compound; theory; work of separation [J m-2]; min(W_sep, 2γ_metal) [J m-2]; contact angle (CA) [°]; equilibrium interfacial distance d_0 [Å]
Tl(0001) on Ti-ended Ti2AlC(0001) (211 MAX structure); r2SCAN+rVV10; 2.36; 0.938; 0; 2.51